formula & space group & case & method & remark & result \\
\hline
cubic Ti-Ru-Rh-Al compound TiRuRhAl & F-43m & (110) plane strained biaxially by -1.2% & MS0 & - & strain-induced change in total energy 6.424 meV atom⁻¹; average in-plane stress (tensile positive) -5.958 GPa \\
monoclinic Ge3Si2C & Cm & (001) plane strained biaxially by +1% & GFN1-xTB (tight binding) & - & strain-induced change in total energy 1.963 meV atom⁻¹; average in-plane stress (tensile positive) 1.714 GPa \\
orthorhombic tantalum tin selenide Ta2SnSe4 & Imm2 & (100) plane strained biaxially by +1.2% & SevenNet-0 (machine-learned potential) & - & strain-induced change in total energy 1.628 meV atom⁻¹; average in-plane stress (tensile positive) 0.859 GPa \\
Chevrel-phase Mo3Te4 & - & uniaxial strain ε = +2% along [0001] & r2SCAN+D3(BJ)-ATM & - & strain-induced change in total energy 1.013 meV atom⁻¹; σ (uniaxial, tension positive) 0.502 GPa \\
Cr3Au5 & Cmmm & +1.5% biaxial strain in the (001) plane & PET-OMat-S (machine-learned potential) & not the ground state & strain-induced change in total energy 3.257 meV atom⁻¹; average in-plane stress (tensile positive) 1.950 GPa \\
triclinic Ag4Tl4S6TeSe & P1 & uniaxial strain ε = +2.4% along [001] & SevenNet-0 (machine-learned potential) & - & strain-induced change in total energy 0.824 meV atom⁻¹; σ (uniaxial, tension positive) 0.376 GPa \\
W2MoCo2Ni7 & C2/m & -4.5% biaxial strain in the (010) plane & EAM (force field) & - & strain-induced change in total energy 24.51 meV atom⁻¹; average in-plane stress (tensile positive) 1.002 GPa \\
hexagonal Sc3CuSiS7 & P6_3 & shear strain of +2.25% between the [1-100] and [11-20] directions & MACE-MPA-0+D3(BJ) (machine-learned potential) & - & strain-induced change in total energy 1.097 meV atom⁻¹; τ 0.877 GPa \\